Calculated properties

amorphous 90SiO₂-10GeO₂ (mol%) | r2SCAN+rVV10 (remark: a learned potential made the glass; this method failed its lab check; its conductivities tend to be low) | thermal conductivity (Allen-Feldman, 300 K) 0.869 W/mK | thermal diffusivity (300 K) 0.532 mm²/s
amorphous 42.9In₂O₃–34.3SnO₂–22.9SiO₂ (mol%) | r2SCAN+rVV10 (remark: a learned potential made the glass; this method failed its lab check; its conductivities tend to be low) | thermal conductivity (Allen-Feldman, 300 K) 0.682 W/mK | thermal diffusivity (300 K) 0.287 mm²/s
amorphous Ge6Te59Se35 | r2SCAN+rVV10 (remark: a learned potential made the glass; this method failed its lab check; its conductivities tend to be low) | thermal conductivity (Allen-Feldman, 300 K) 0.135 W/mK | thermal diffusivity (300 K) 0.114 mm²/s
amorphous 70SnO₂–30MgO (mol%) | r2SCAN+rVV10 (remark: a learned potential made the glass; this method failed its lab check; its conductivities tend to be low) | thermal conductivity (Allen-Feldman, 300 K) 0.857 W/mK | thermal diffusivity (300 K) 0.341 mm²/s
amorphous 24.2Ga₂O₃–42.2SnO₂–33.5ZnO (mol%) | r2SCAN+rVV10 (remark: a learned potential made the glass; this method failed its lab check; its conductivities tend to be low) | thermal conductivity (Allen-Feldman, 300 K) 0.859 W/mK | thermal diffusivity (300 K) 0.326 mm²/s
amorphous In13Ge10Se61Te16 | r2SCAN+rVV10 (remark: a learned potential made the glass; this method failed its lab check; its conductivities tend to be low) | thermal conductivity (Allen-Feldman, 300 K) 0.144 W/mK | thermal diffusivity (300 K) 0.111 mm²/s
amorphous Zn53In47 oxide | r2SCAN+rVV10 (remark: a learned potential made the glass; this method failed its lab check; its conductivities tend to be low) | thermal conductivity (Allen-Feldman, 300 K) 0.783 W/mK | thermal diffusivity (300 K) 0.299 mm²/s
a-Al₀.₈₃Hf₀.₁₇O₁.₀₀₁N₀.₃₈₉ | r2SCAN+rVV10 (remark: a learned potential made the glass; this method failed its lab check; its conductivities tend to be low) | thermal conductivity (Allen-Feldman, 300 K) 1.15 W/mK | thermal diffusivity (300 K) 0.470 mm²/s
amorphous C60H23Si9O8 at 2.259 g/cm³ | r2SCAN+rVV10 (remark: a learned potential made the glass; this method failed its lab check; its conductivities tend to be low) | thermal conductivity (Allen-Feldman, 300 K) 1.11 W/mK | thermal diffusivity (300 K) 0.595 mm²/s
amorphous Hf60Al20Zr14Si6 oxynitride with 49% N | r2SCAN+rVV10 (remark: a learned potential made the glass; this method failed its lab check; its conductivities tend to be low) | thermal conductivity (Allen-Feldman, 300 K) 0.787 W/mK | thermal diffusivity (300 K) 0.326 mm²/s
a-Hf₀.₄₉Al₀.₂₉Zr₀.₂₂O₀.₈₃₃N₀.₆₈₁ | r2SCAN+rVV10 (remark: a learned potential made the glass; this method failed its lab check; its conductivities tend to be low) | thermal conductivity (Allen-Feldman, 300 K) 0.810 W/mK | thermal diffusivity (300 K) 0.336 mm²/s
amorphous Al60Zn27P13 oxide | r2SCAN+rVV10 (remark: a learned potential made the glass; this method failed its lab check; its conductivities tend to be low) | thermal conductivity (Allen-Feldman, 300 K) 0.949 W/mK | thermal diffusivity (300 K) 0.412 mm²/s
amorphous 72.4Al₂O₃-27.6SiO₂ (mol%) | r2SCAN+rVV10 (remark: a learned potential made the glass; this method failed its lab check; its conductivities tend to be low) | thermal conductivity (Allen-Feldman, 300 K) 1.36 W/mK | thermal diffusivity (300 K) 0.584 mm²/s
a-Al₀.₄₅Si₀.₃Y₀.₂₅O₁.₃₇N₀.₁₈₇ | r2SCAN+rVV10 (remark: a learned potential made the glass; this method failed its lab check; its conductivities tend to be low) | thermal conductivity (Allen-Feldman, 300 K) 0.976 W/mK | thermal diffusivity (300 K) 0.439 mm²/s
a-SiO₀.₃₄₈N₁.₁₀₁ | r2SCAN+rVV10 (remark: a learned potential made the glass; this method failed its lab check; its conductivities tend to be low) | thermal conductivity (Allen-Feldman, 300 K) 1.34 W/mK | thermal diffusivity (300 K) 0.657 mm²/s
amorphous 90.5Ga₂O₃-9.5ZnO (mol%) | r2SCAN+rVV10 (remark: a learned potential made the glass; this method failed its lab check; its conductivities tend to be low) | thermal conductivity (Allen-Feldman, 300 K) 0.921 W/mK | thermal diffusivity (300 K) 0.352 mm²/s